We ran HSE06-D3(BJ)//r2SCAN+rVV10 on the etch step (*O)3Si(OH) + HF(g) → (*O)3SiF + H2O(g) (HF replacing OH, with a neighbouring group of the surface as the proton's relay) on α-quartz SiO2(10-10) with 7.6 vicinal silanols per nm² (1.31 nm² cell) and found that its calculated thin-slab bandgap (before the etch step, surface states included) is 7.54 eV, its HOMO level of the slab before the etch step (E_vac = 0) is -9.41 eV, its slab LUMO energy vs. vacuum before the reaction step is -1.87 eV, its calculated E_g (thin slab with surface states, after the step, any gaseous product desorbed) is 7.33 eV, its vacuum-referenced energy of the slab's highest occupied state after reaction and desorption of any volatile product is -9.11 eV and its E_LUMO − E_vac of the slab (after the step, any gaseous product desorbed) is -1.78 eV.

We ran HSE06 (relaxed in HSE06) on substitutional N at the O site in amorphous InGaZnO₄ (at an O site originally bonded to In at 2.05 Å, In at 2.06 Å, In at 2.12 Å) (remark: a learned potential made the glass; not checked against measurements, and a related check on crystals missed; one site in one model; includes a lasting rearrangement of the glass) and found that its E_CBM - E(1+/0) is 1.17 eV, its E(1+/1-) - E_VBM is 1.53 eV and its E(1+/0) - E_VBM is 1.27 eV.